Relaxed structures from a DFT study of COOH adsorbed on Rh(111) precovered with 3.0 PF3 per nm²

They can include metastable forms and reference structures, such as a clean host or a free molecule. Learned potentials proposed many of the starting structures, and made any amorphous part.

A slab (CF9HO2P3Rh64), relaxed in rev-vdW-DF2 with the first 32 atoms held:
80
Lattice="10.7803 0 0 -5.3901 9.336 0 0 0 22.5" pbc="T T F"
Rh 0 1.556 6
Rh 2.695 1.556 6
Rh 5.39 1.556 6
Rh 8.085 1.556 6
Rh -1.347 3.89 6
Rh 1.347 3.89 6
Rh 4.043 3.89 6
Rh 6.738 3.89 6
Rh -2.695 6.224 6
Rh 0 6.224 6
Rh 2.695 6.224 6
Rh 5.39 6.224 6
Rh -4.043 8.558 6
Rh -1.348 8.558 6
Rh 1.348 8.558 6
Rh 4.043 8.558 6
Rh 1.347 0.778 8.2
Rh 4.043 0.778 8.2
Rh 6.738 0.778 8.2
Rh 9.433 0.778 8.2
Rh 0 3.112 8.2
Rh 2.695 3.112 8.2
Rh 5.39 3.112 8.2
Rh 8.085 3.112 8.2
Rh -1.347 5.446 8.2
Rh 1.347 5.446 8.2
Rh 4.043 5.446 8.2
Rh 6.738 5.446 8.2
Rh -2.695 7.78 8.2
Rh 0 7.78 8.2
Rh 2.695 7.78 8.2
Rh 5.39 7.78 8.2
Rh 2.691 0.003 10.355
Rh 5.386 0.002 10.372
Rh 8.082 0.002 10.359
Rh 10.774 0.004 10.38
Rh 1.338 2.339 10.376
Rh 4.032 2.336 10.367
Rh 6.733 2.338 10.366
Rh 9.428 2.338 10.381
Rh 0.003 4.673 10.355
Rh 2.702 4.665 10.413
Rh 5.375 4.666 10.376
Rh 8.081 4.673 10.373
Rh -1.353 7.003 10.378
Rh 1.341 7.002 10.379
Rh 4.035 7.002 10.381
Rh 6.729 7.002 10.378
Rh 2.673 1.543 12.511
Rh 8.068 1.558 12.532
Rh -1.355 3.901 12.522
Rh 1.319 3.9 12.524
Rh 6.749 3.897 12.508
Rh -0.009 6.231 12.527
Rh 5.383 6.238 12.524
Rh -4.051 8.564 12.525
Rh -1.357 8.572 12.525
Rh 1.325 8.588 12.525
Rh 4.026 8.568 12.524
Rh 4.043 3.883 12.597
Rh -0.013 1.561 12.706
Rh 5.379 1.564 12.657
Rh -2.7 6.234 12.703
Rh 2.68 6.244 12.709
C 4.978 2.193 14.477
O 4.356 3.276 14.638
P 0.008 1.567 14.842
P -2.73 6.223 14.839
P 2.641 6.299 14.845
H 5.795 0.719 15.307
F 10.06 0.409 15.631
F 1.386 1.512 15.606
O 5.327 1.535 15.584
F -0.622 2.783 15.626
F 7.453 4.982 15.607
F 1.936 5.136 15.638
F -1.368 6.329 15.631
F 3.999 6.325 15.642
F -3.511 7.352 15.616
F 1.941 7.509 15.591

A slab (CF9HO2P3Rh64), relaxed in rev-vdW-DF2 with the first 32 atoms held:
80
Lattice="10.7803 0 0 -5.3901 9.336 0 0 0 22.5" pbc="T T F"
Rh 0 1.556 6
Rh 2.695 1.556 6
Rh 5.39 1.556 6
Rh 8.085 1.556 6
Rh -1.347 3.89 6
Rh 1.347 3.89 6
Rh 4.043 3.89 6
Rh 6.738 3.89 6
Rh -2.695 6.224 6
Rh 0 6.224 6
Rh 2.695 6.224 6
Rh 5.39 6.224 6
Rh -4.043 8.558 6
Rh -1.348 8.558 6
Rh 1.348 8.558 6
Rh 4.043 8.558 6
Rh 1.347 0.778 8.2
Rh 4.043 0.778 8.2
Rh 6.738 0.778 8.2
Rh 9.433 0.778 8.2
Rh 0 3.112 8.2
Rh 2.695 3.112 8.2
Rh 5.39 3.112 8.2
Rh 8.085 3.112 8.2
Rh -1.347 5.446 8.2
Rh 1.347 5.446 8.2
Rh 4.043 5.446 8.2
Rh 6.738 5.446 8.2
Rh -2.695 7.78 8.2
Rh 0 7.78 8.2
Rh 2.695 7.78 8.2
Rh 5.39 7.78 8.2
Rh 2.69 0.001 10.382
Rh 5.385 -0.001 10.375
Rh 8.079 0.003 10.38
Rh 1.346 2.339 10.378
Rh 4.04 2.337 10.359
Rh 6.734 2.337 10.373
Rh 9.43 2.336 10.355
Rh -2.695 4.668 10.364
Rh -0.003 4.676 10.379
Rh 2.686 4.671 10.379
Rh 5.383 4.675 10.368
Rh -4.036 7 10.374
Rh -1.364 7 10.415
Rh 1.338 7.008 10.356
Rh 4.04 7.007 10.372
Rh 5.387 9.334 10.378
Rh -0.012 1.565 12.519
Rh 2.693 1.566 12.526
Rh 5.389 1.587 12.525
Rh 8.073 1.572 12.528
Rh -1.342 3.875 12.514
Rh 4.043 3.894 12.531
Rh 0.006 6.233 12.528
Rh 2.681 6.236 12.52
Rh 5.356 6.232 12.511
Rh -4.058 8.576 12.527
Rh 1.337 8.567 12.526
Rh -2.711 6.218 12.591
Rh 1.347 3.896 12.708
Rh 6.736 3.901 12.652
Rh -1.35 8.575 12.706
Rh 4.03 8.568 12.703
C 7.09 4.547 14.475
O -3.071 5.631 14.634
P 1.318 3.907 14.844
P -1.327 8.641 14.843
P 4.044 8.551 14.839
H 6.25 3.085 15.308
F 10.19 0.359 15.62
F 4.771 0.513 15.586
F 2.091 2.781 15.636
F -0.056 3.801 15.61
O 6.719 3.902 15.582
F 1.902 5.149 15.623
F 4.665 7.322 15.605
F -0.637 7.474 15.644
F 2.678 8.626 15.628
F -2.688 8.682 15.635

A slab (CF9HO2P3Rh64), relaxed in rev-vdW-DF2 with the first 32 atoms held:
80
Lattice="10.7803 0 0 -5.3901 9.336 0 0 0 22.5" pbc="T T F"
Rh 0 1.556 6
Rh 2.695 1.556 6
Rh 5.39 1.556 6
Rh 8.085 1.556 6
Rh -1.347 3.89 6
Rh 1.347 3.89 6
Rh 4.043 3.89 6
Rh 6.738 3.89 6
Rh -2.695 6.224 6
Rh 0 6.224 6
Rh 2.695 6.224 6
Rh 5.39 6.224 6
Rh -4.043 8.558 6
Rh -1.348 8.558 6
Rh 1.348 8.558 6
Rh 4.043 8.558 6
Rh 1.347 0.778 8.2
Rh 4.043 0.778 8.2
Rh 6.738 0.778 8.2
Rh 9.433 0.778 8.2
Rh 0 3.112 8.2
Rh 2.695 3.112 8.2
Rh 5.39 3.112 8.2
Rh 8.085 3.112 8.2
Rh -1.347 5.446 8.2
Rh 1.347 5.446 8.2
Rh 4.043 5.446 8.2
Rh 6.738 5.446 8.2
Rh -2.695 7.78 8.2
Rh 0 7.78 8.2
Rh 2.695 7.78 8.2
Rh 5.39 7.78 8.2
Rh -0.006 0.011 10.371
Rh 2.704 0.005 10.373
Rh 8.071 0.005 10.373
Rh 1.339 2.33 10.374
Rh 4.038 2.342 10.381
Rh 6.736 2.337 10.36
Rh 9.427 2.334 10.377
Rh 0.003 4.674 10.36
Rh 2.695 4.668 10.379
Rh 5.381 4.669 10.374
Rh 8.079 4.676 10.372
Rh -1.351 7.002 10.363
Rh 1.343 7.013 10.376
Rh 4.041 7.01 10.359
Rh 6.734 7.005 10.365
Rh -0.016 9.33 10.416
Rh 2.688 1.568 12.522
Rh 5.39 1.572 12.525
Rh 8.06 1.579 12.526
Rh -1.36 3.911 12.525
Rh 1.33 3.907 12.52
Rh 6.753 3.91 12.523
Rh 0.012 6.204 12.514
Rh 2.695 6.234 12.521
Rh 5.381 6.244 12.524
Rh -4.078 8.572 12.504
Rh 4.043 8.557 12.517
Rh -1.374 8.569 12.592
Rh -0.014 1.573 12.703
Rh 4.048 3.902 12.706
Rh -2.697 6.239 12.657
Rh 1.353 8.563 12.71
C -2.435 6.949 14.474
O -1.818 8.039 14.622
P -0.03 1.609 14.839
P 4.114 3.924 14.838
P 1.456 8.466 14.847
H 7.433 5.542 15.336
F 0.431 0.336 15.644
F 9.394 1.873 15.606
F 3.875 2.594 15.647
F 0.843 2.676 15.608
F 5.453 4.362 15.582
F 3.134 4.855 15.649
O -2.86 6.355 15.587
F 0.848 7.223 15.601
F 2.866 8.463 15.561
F 6.175 0.268 15.703

A slab (CF9HO2P3Rh64), relaxed in rev-vdW-DF2 with the first 32 atoms held:
80
Lattice="10.7803 0 0 -5.3901 9.336 0 0 0 22.5" pbc="T T F"
Rh 0 1.556 6
Rh 2.695 1.556 6
Rh 5.39 1.556 6
Rh 8.085 1.556 6
Rh -1.347 3.89 6
Rh 1.347 3.89 6
Rh 4.043 3.89 6
Rh 6.738 3.89 6
Rh -2.695 6.224 6
Rh 0 6.224 6
Rh 2.695 6.224 6
Rh 5.39 6.224 6
Rh -4.043 8.558 6
Rh -1.348 8.558 6
Rh 1.348 8.558 6
Rh 4.043 8.558 6
Rh 1.347 0.778 8.2
Rh 4.043 0.778 8.2
Rh 6.738 0.778 8.2
Rh 9.433 0.778 8.2
Rh 0 3.112 8.2
Rh 2.695 3.112 8.2
Rh 5.39 3.112 8.2
Rh 8.085 3.112 8.2
Rh -1.347 5.446 8.2
Rh 1.347 5.446 8.2
Rh 4.043 5.446 8.2
Rh 6.738 5.446 8.2
Rh -2.695 7.78 8.2
Rh 0 7.78 8.2
Rh 2.695 7.78 8.2
Rh 5.39 7.78 8.2
Rh 5.38 0.006 10.38
Rh 8.084 0.001 10.366
Rh 10.772 0.005 10.364
Rh 1.353 2.343 10.375
Rh 4.045 2.328 10.374
Rh 6.728 2.329 10.375
Rh 9.425 2.341 10.357
Rh -2.699 4.674 10.372
Rh 0.002 4.671 10.375
Rh 2.688 4.664 10.375
Rh 5.382 4.676 10.356
Rh -4.043 7.012 10.392
Rh -1.359 6.999 10.383
Rh 1.338 7.007 10.363
Rh 4.043 7.007 10.368
Rh -2.719 9.331 10.395
Rh -0.022 1.592 12.502
Rh 2.688 1.557 12.52
Rh 8.087 1.568 12.521
Rh -1.363 3.882 12.52
Rh 4.045 3.905 12.524
Rh 6.725 3.894 12.515
Rh 0.002 6.247 12.528
Rh 2.688 6.24 12.524
Rh 5.363 6.201 12.512
Rh 1.357 8.546 12.525
Rh -1.345 8.563 12.524
Rh -4.057 8.588 12.599
Rh 5.391 1.558 12.716
Rh 1.345 3.902 12.711
Rh -2.698 6.218 12.707
Rh 4.037 8.566 12.657
C 4.781 8.678 14.474
O -4.747 8.686 14.623
P 5.434 1.498 14.848
P 1.375 3.933 14.848
P -2.734 6.071 14.844
H 3.105 8.771 15.335
F 6.463 0.535 15.589
F 2.744 3.738 15.61
F -2.038 4.84 15.551
F 0.902 5.227 15.619
F 6.668 5.98 15.601
O 4.053 8.754 15.586
F 4.153 1.06 15.652
F 5.773 2.803 15.664
F 0.529 2.877 15.653
F -2.076 7.213 15.704
